Simulation summary

| compound | symmetry | theory | d ln μ/d ln V of the magnetic moment μ | bulk modulus (K) [GPa] |
|---|---|---|---|---|
| tetragonal Nb2MnIn | P4/mmm | DFT (r2SCAN) | 0.61 | 134 |
| orthorhombic ScCoP | Pnma | DFT (r2SCAN) | 2.77 | 154 |
| tetragonal MnNi2 | I41/amd | DFT (r2SCAN) | 0.44 | 175 |
| tetragonal Ti2CoPt2CuAl2 | P-4m2 | DFT (r2SCAN) | 0.48 | 184 |
| cubic NbMnSb | F-43m | DFT (r2SCAN) | 3.39 | 109 |
| cubic Y12Fe6Ga | Im-3 | DFT (r2SCAN) | 0.82 | 53.7 |
| tetragonal Hf4ZrFe5 | P4/mmm | DFT (r2SCAN) | 5.87 | 145 |
| orthorhombic CeAgSi2 | Cmcm | DFT (r2SCAN) | 1.05 | 89.3 |
| orthorhombic Sc2CoAgGa4 | Amm2 | DFT (r2SCAN) | 14.4 | 104 |
| Y4ZnN3 | P63/mmc | DFT (r2SCAN) | -1.22 | 110 |
| tetragonal FePdPtAu | P4mm | DFT (r2SCAN) | 0.19 | 183 |
| hexagonal FeIr3 | P63/mmc | DFT (r2SCAN) | 0.86 | 306 |
| tetragonal Sc2FeZnC | P4/mmm | DFT (r2SCAN) | 1.60 | 112 |
| trigonal Ta2MoSe2S4 | P3m1 | r2SCAN+rVV10 | 1.06 | 35.6 |
| Sc4Ge2N | I4/mmm | DFT (r2SCAN) | 1.79 | 105 |
| hexagonal Y3Sc3RuTe2 | P-62m | DFT (r2SCAN) | 4.24 | 67.9 |
| Sc8C2O | C2/m | DFT (r2SCAN) | 0.81 | 87.3 |
| Y5Ir4Au | P4/mmm | DFT (r2SCAN) | 4.74 | 124 |
| cubic Ru2FeSn | Fm-3m | DFT (r2SCAN) | 0.53 | 218 |
| GdCo5 | P6/mmm | DFT (r2SCAN) | 0.37 | 143 |
| Ca2YCu | P4mm | DFT (r2SCAN) | 0.40 | 31.2 |
| monoclinic HfV3O9 | Cc | r2SCAN+U | 0.13 | 35.5 |
| Ti4O3N | Pm-3m | DFT (r2SCAN) | 5.40 | 229 |
| orthorhombic GdNiGa4 | Cmcm | DFT (r2SCAN) | 0.05 | 95.0 |
| tetragonal TaMn2Fe5 | I4/mmm | DFT (r2SCAN) | 0.84 | 147 |
| Fe3Ru | Pmmn | DFT (r2SCAN) | 0.80 | 179 |
| monoclinic Co2Ni8Pt | C2/m | DFT (r2SCAN) | 0.59 | 224 |
| CaCu5-type EuCu5 | - | DFT (r2SCAN) | 0.07 | 101 |
| tetragonal Fe6Zn2C | P4/mmm | DFT (r2SCAN) | 0.95 | 152 |
| Hf3Zr2Fe2 | C2/m | DFT (r2SCAN) | 3.63 | 110 |
| hexagonal Zr3CoAl3Sn2 | P-62m | DFT (r2SCAN) | 0.73 | 110 |
| tetragonal TaMn2FeC | P4/mmm | DFT (r2SCAN) | 2.95 | 217 |